DFT results

cubic Al₃Sc (scandium trialuminide) in No. 221, silicon-for-scandium substitution / DFT (r2SCAN) (remark: not checked against measurements) / defect formation energy of dissolved Si, chemical potentials fixed by bulk Si and bulk Sc: 3.58 eV
gas-phase reaction Zr(NMe2)4(NH2Me) → Zr(NMe2)4 + MeNH2 / a collision-limit estimate on PBE0-D3(BJ) (remark: not checked against measurements) / log10 of the upper limit to the high-pressure-limit rate constant (s⁻¹) at 200 °C: 12.9